Computed values

| compound | symmetry | case | method | remark | result |
|---|---|---|---|---|---|
| Al₂O₃ in non-crystalline form | - | one Kr atom, at one cell's bottleneck, in a ring of 5 Al and 5 O atoms, centred 1.22 Å from the nearest atom of the undisturbed glass, closest contact Kr to O 2.44 Å | r2SCAN on r2SCAN+rVV10 geometries | not checked against measurements; a learned potential made the glass; bonds of the glass change | activation energy for permeation, from the gas phase to the top of the easiest path through the glass 5.98 eV; diffusion barrier (highest point on the lowest-barrier path through the glass, relative to the lowest-energy site) 3.38 eV |
| Pca2_1 HfO₂:Sn with 6.25% Sn on the cation sublattice and 1.56% uncompensated O vacancies on the O sublattice | - | stress-free, one quasi-random Hf30Sn2O63 cell, lowest unconstrained path found for polarization reversal in 32 formula units | r2SCAN+rVV10 | not checked against measurements; the path passes a structure below both polar states; the saddle is unconfirmed; a path that begins at a vacancy wasn't tried | polarization switching barrier 65.1 meV per formula unit |
| m-hafnium oxide | - | N-H pair (N_O–Hᵢ), charge -1, spin 1/2, on the O site with 3 Hf at a mean 2.08 Å, about C1 symmetry, nucleus: O with 4 Hf at 2.11 to 2.26 Å, 2.2 Å from the atom with the most spin | r2SCAN on HSE06 geometries | this charge is never the stable one | ¹⁷O nuclear quadrupole coupling e²Qq/h -0.35 MHz; local spin population from Voronoi analysis 0.073 electrons |
| gas-phase reaction cyclo[C(CH3)(SiCl3)CHCHCHCH] → MeCp + SiCl3 | - | - | a collision-limit estimate on PBE0-D3(BJ) with Lindemann falloff | not checked against measurements | log k upper limit (base 10, k in s⁻¹) at 300 °C and 100 Pa N₂ -5.0 |
| Cr_Hf defect in a free-standing 1T-HfS₂ monolayer | - | - | HSE | such values missed their lab check | transition level (-1/+1) above Ev 0.27 eV; transition level (-1/+1) below Ec 1.91 eV; Fermi-level position of the +1/-1 charge-state transition, with the vacuum level as zero -6.79 eV |
| niobium–gold neutral-atom pair in isolation | - | lowest electronic state found, spin-unrestricted | scalar-relativistic Hartree-Fock | unlike r2SCAN's | Nα − Nβ at R = 0.4 Å 6; Nα − Nβ at R = 0.45 Å 4; Nα − Nβ at R = 0.6 Å 6 |
| amorphous multicomponent oxide with In, Ga and Zn cations in a mole ratio of 3:2:1 | - | Zn atom (neighbours O at 1.95, 1.97, 1.98 and 2.03 Å; H at 1.67 Å; nearest metal In at 3.04 Å; 1.67 Å from the defect) at interstitial H (charge 0; as H on metal; nearest metals Zn at 1.7 Å, Zn at 2.3 Å, Ga at 2.9 Å, Ga at 3.2 Å and Ga at 3.3 Å) | r²SCAN | a learned potential made the glass; the structure isn't a minimum in HSE06; the isotropic part lacks core polarization; this form is never the stable one in HSE06 | isotropic HFCC of ⁶⁷Zn -25.7 MHz; ⁶⁷Zn hyperfine principal value (smallest in magnitude) 1.3 MHz; principal ⁶⁷Zn HFCC (middle in magnitude) -27.1 MHz; zinc-67 principal hyperfine parameter A of largest magnitude -51.3 MHz |
| isolated Pt atom on a single WSe₂ layer | - | - | transition-state theory on PBEsol with r2SCAN+rVV10's prefactor | the same calculation in r2SCAN+rVV10 missed its lab check on barriers | per-path rate constant for hopping in the lowest-barrier direction at 25 °C 150 s⁻¹; per-path rate constant for hopping in the lowest-barrier direction at 100 °C 21000 s⁻¹; per-path rate constant for hopping in the lowest-barrier direction at 250 °C 5.6e+06 s⁻¹; per-path rate constant for hopping in the lowest-barrier direction at 400 °C 1.2e+08 s⁻¹ |
| bare (110) face of tungsten | - | full inhibitor layer of methanethiol (bound by MeSH → CH3S* + ½ H2), 1.48 nm² cell, 8.1 molecules per nm² | r2SCAN+rVV10 | this method missed its lab check on layers' densities and losses; its electronic state is in doubt | mean reaction energy per molecule -2.03 eV; reaction energy for reinstating the most weakly bound molecule in the layer -0.97 eV |
| Pca2₁ HfO₂ with Y on 6.25% and Ta on 6.25% of the cation sites | - | (001) film at 0% biaxial strain, one quasi-random Hf28Y2Ta2O64 cell | GGA-PBEsol | not checked against measurements | cell parameter a 5.235 angstrom; b-axis lattice parameter 5.029 angstrom; c 5.053 angstrom |
| silicon in place of carbon close to where SiO₂ meets the polar surfaces of the 4H polytype of SiC | - | 0.4 Å into the 4H-SiC from interface 2, the C face, (000-1), of 4H-SiC against SiO2, at a site bonded to 4 Si | HISS | one site in one model; one charge is only metastable; the same calculation in HSE06 missed its lab check | ε(0/-1) − E_VBM, 4H-SiC 5.19 eV |
| AlP | F-43m | B on Al's site at the intrinsic stacking fault on (111), charge 0, relative to its site in the bulk | PBEsol on rescaled r2SCAN geometries (VASP) | not checked against measurements | segregation energy in a hexagonally stacked layer 0.4 Å from the fault centre towards the cation face 0.022 eV; site energy at 2.8 Å from the fault center toward the anion face (hexagonal stacking) 0.047 eV; site energy ΔE in a cubic stacking environment, 3.6 Å from the centre of the planar defect towards the cation-terminated face -0.016 eV |
| sodium–cobalt neutral-atom pair in isolation | - | lowest electronic state found, relative to the separate atoms | scalar-relativistic MP2 | not checked against measurements | interaction energy at a separation of 0.5 Å 580.2 eV; interaction energy at a separation of 0.6 Å 327.4 eV; interaction energy at a separation of 0.7 Å 198.6 eV; interaction energy at a separation of 0.8 Å 124.9 eV; interaction energy at a separation of 0.9 Å 77.93 eV; interaction energy at a separation of 1 Å 48.00 eV |
| α-quartz silica | - | Au dopant on a Si site (Au_Si), charge -2, spin 1/2, about C1 symmetry, nucleus: O with 1 Si at 1.57 Å and 1 Au at 1.97 Å, 1.97 Å from the atom with the most spin, the lower in isotropic coupling's size of 2 such | HSE | - | isotropic ¹⁷O hyperfine constant A_iso -12.0 MHz; ¹⁷O dipolar hyperfine coupling T (A∥ = a_iso + 2T) -9.86 MHz; ¹⁷O nuclear quadrupole coupling e²Qq/h -4.81 MHz; ηQ 0.77; local spin population from Voronoi analysis 0.061 electrons; s-orbital spin population in the atom's PAW sphere 0.002 electrons |
| interstitial H in amorphous Ga-Zn-O with an Ga/Zn atomic ratio of 1/5 | - | mean over sites, Fermi level at the conduction band minimum, against ½H2 | HISS | a learned potential made the glass; not checked against measurements | formation energy in charge state +1 -0.17 eV; formation energy of the defect with charge -1 (non-hydride configurations excluded at charge -1) 0.18 eV |
| gaseous ZnHMe | - | name: hydrido(methyl)zinc | B2GP-PLYP-D3(BJ)//ωB97X-D3(BJ) | not checked against measurements | vertical ionization potential 9.97 eV; adiabatic IE 9.44 eV |
| amorphous InGaZnO4 | - | Zn atom (bonded to 4 O; 2.53 Å from the defect) at an O vacancy holding two H (charge +2; as one H on metal and a hydroxyl; the missing O was bonded to 2 In and 1 Ga; nearest metals Ga at 1.8 Å, In at 2.1 Å, In at 3.0 Å, Ga at 3.7 Å and Ga at 3.7 Å) | r²SCAN | such values missed their lab check; a learned potential made the glass | electric quadrupole interaction constant C_Q(⁶⁷Zn) -30.6 MHz; asymmetry parameter η of the electric field gradient tensor 0.55 |
| free-standing (110) slab of nonpolar orthorhombic (Pbcn) ZrO₂ with 4 cation layers | - | indexed on a 5.0 × 5.6 × 5.2 Å cell, with 3 H2O taken up on each face per 39 Å² cell | r2SCAN+rVV10 | not checked against measurements; the Pbcn crystal isn't quite a minimum; it may have no barrier to the lower form; only metastable | average Bader charge on the cations of cation plane 1, counting inwards from the surface (mean of the two sides) 2.69 e; average Bader charge on the cations of cation plane 2, counting inwards from the surface (mean of the two sides) 2.68 e |
| reaction 1/2 [Cu(iPr-amd)]2(g) → Cu(s) + 4/3 CH3CCH(g) + C2H2(g) + 2 HCN(g) + 23/6 H2(g) | - | iPr-amd: N,N'-diisopropylacetamidinate | ωB97M-V with measured sublimation enthalpies | this method missed its lab check | ΔH_rxn(298 K) 8.74 eV |
| Mo (molybdenum) | Im3̄m | self-supporting film (orientation (100), thickness 1.1 nm), 7 atomic layers, with 10.1 Cl atoms/nm² adsorbed in an ordered layer on the top face, 300 K, current along [001] | RPBE on rescaled r2SCAN geometries | not checked against measurements; the adsorbed atoms are so close that they probably repel and overlap | ballistic Landauer conductance per width 12.5 G₀/nm; area-specific ballistic conductance G_bal/A 0.871 ×10¹⁵ S/m²; conductance per unit cross section relative to bulk in the ballistic limit 0.699; relative conductivity σ/σ_bulk (constant-τ approximation, same τ for both) 0.394 |
| amorphous In2O3 | - | In atom (neighbours O at 2.15, 2.18, 2.19 and 2.42 Å; H at 1.80 Å; nearest metal In at 3.19 Å; 1.8 Å from the defect) at an O vacancy holding two H (charge +2; as one H on metal and a hydroxyl; the missing O was bonded to 4 In; nearest metals In at 2.0 Å, In at 2.3 Å, In at 2.4 Å, In at 3.0 Å and In at 3.7 Å) | r²SCAN | not checked against measurements; a learned potential made the glass; without the cell's charged background, about 0.2 eV higher per unit of positive charge; with the core hole its sign may differ | ΔEB(In 1s, initial state) with respect to the pristine-film In average 0.52 eV; ΔEB(In 1s, initial state) with respect to the same site in the defect-free cell 0.20 eV |
| amorphous multicomponent oxide with In, Ga and Zn cations in a mole ratio of 2:1:3 | - | Zn atom (bonded to 4 O and 1 H; to 4 O without the defect; 2.04 Å from the defect) at an O vacancy holding two H (charge 0; as two H on metals; the missing O was bonded to 1 In and 2 Zn; nearest metals Zn at 2.2 Å, In at 2.2 Å, Zn at 2.4 Å, In at 2.9 Å and Zn at 3.2 Å) | HSE06 on r2SCAN geometries | such values missed their lab check; a learned potential made the glass; the sign means little, as η is near 1 | electric quadrupole interaction constant C_Q(⁶⁷Zn) -15.8 MHz |
| gaseous Mo(C20H30Si)H2 (C20H30Si has SMILES Cc1c(C)c(C)[c-]([Si](C)(C)[c-]2c(C)c(C)c(C)c2C)c1C) | - | from the crystal with space group P-1, 4 formula units per primitive cell, hypothetical packing copied from the W analogue | rev-vdW-DF2 | - | permanent dipole moment 0.84 D; average Mo-C bond distance 2.294 angstrom |
| AlN(10-10), with one NH2 on each top Al and one H on each top N | - | band of the N-H stretch of NH bonded to Al and Hf (one mode per cell) at the reacting site after the step N-H* + Hf(NEtMe)4 → N-Hf(NEtMe)3* + HNEtMe, 0.9 nm² cell | GGA-PBEsol | not checked against measurements; the product may have lower forms | infrared intensity I⊥ (per cell, field perpendicular to the surface plane) 0.3 km/mol |
| β-silicon nitride | P6₃/m | P dopant on a Si site (P_Si), charge -1, P relaxed off the site, like an interstitial beside a vacancy, no free-carrier scattering, averaged over directions | r2SCAN + T-matrix and Boltzmann transport | this method missed its lab check on dopants that give free carriers; the defect's scattering is probably a little low; this method makes the pure crystal's conductivity far too high | κph (T = 300 K, n_def = 1 × 10¹⁷ cm⁻³) 205 W m⁻¹ K⁻¹; lattice thermal conductivity at 300 K for a defect concentration of 1 × 10¹⁸ cm⁻³ 202 W m⁻¹ K⁻¹; phononic thermal conductivity at 300 K with 1 × 10¹⁹ defects per cubic centimetre 182 W m⁻¹ K⁻¹; lattice thermal conductivity at 300 K for a defect concentration of 1 × 10²⁰ cm⁻³ 114 W m⁻¹ K⁻¹; lattice thermal conductivity at 300 K for a defect concentration of 1 × 10²¹ cm⁻³ 46.4 W m⁻¹ K⁻¹ |
| niobium–cesium neutral-atom pair in isolation | - | lowest electronic state found, head-on collision, by centre-of-mass energy | scalar-relativistic CCSD(T) | not checked against measurements | distance of closest approach at 30 eV 1.578 angstrom; distance of closest approach at 100 eV 1.269 angstrom; distance of closest approach at 300 eV 0.983 angstrom; distance of closest approach at 1000 eV 0.712 angstrom; distance of closest approach at 3000 eV 0.510 angstrom |
| the gas-phase oxygen transfer MoOCl4 + CO → MoCl4 + CO2 | - | - | transition-state theory with Eckart tunneling on ωB97M-V//ωB97X-D3(BJ) | this method missed its lab check on rates; needs a change of spin, so may be far slower; a far lower saddle may exist | log10 of the HPL rate coefficient (cm³ molecule⁻¹ s⁻¹) on the singlet PES at 100 °C -37.2; log10 of the HPL rate coefficient (cm³ molecule⁻¹ s⁻¹) on the singlet PES at 200 °C -32.2; log10 of the HPL rate coefficient (cm³ molecule⁻¹ s⁻¹) on the singlet PES at 300 °C -28.9; log10 of the HPL rate coefficient (cm³ molecule⁻¹ s⁻¹) on the singlet PES at 400 °C -26.6 |
| bare (100)-oriented germanium surface with asymmetric dimers in a primitive (2×2) pattern | - | C atom (in CH3; bonded to 3 H, and to Ge of the surface) of reacted AlMe2Cl (split into CH3AlCl (on Ge) and CH3 (on Ge)), coverage 0.78 per nm² | PBEsol ΔSCF on r2SCAN+rVV10 geometries | its lab check passed, but had no case like this; other products may be lower | binding energy Eb of the carbon 1s level with respect to the vacuum level of the surface without adsorbates (calibrated to one measured line) 288.43 eV |
| lutetium copper silicide (LuCu₂Si₂) | I4/mmm | r2SCAN structure | GGA-PBEsol | - | average Fermi velocity 8.20 ×10⁵ m/s |
| zinc blende Al0.75Sc0.25N with Be on 6.25% of the cation sites and compensating vacancies on 2.08% of the N sites | - | stress-free, one quasi-random Al33Sc12Be3N47 cell | r²SCAN | not checked against measurements | energy relative to the wurtzite phase 95.8 meV per formula unit |
| GaN | P63mc | threading mixed (a+c) dislocation, Burgers vector 1/3⟨11-23⟩, line along [0001], glide plane (1-100), lowest core structure found, dipole array with cores 17 Å apart | r²SCAN | not checked against measurements; a split core, whose energy depends on the cell; the lowest core is split in two, so its energy depends on the cell | dislocation core energy per unit length (core radius rc = b) 2.276 eV/Å; dislocation energy per unit length, including core and elastic contributions 3.749 eV/Å |
| AlH(iPr-amd) adsorbed on Co(0001) | - | iPr-amd: N,N'-diisopropylacetamidinate | RPBE//rev-vdW-DF2 | the same calculation in rev-vdW-DF2 missed its lab check; some starts fell apart, so it may be short-lived | formation energy relative to Al(s), CH₄(g), NH₃(g) and H₂(g) 9.11 eV |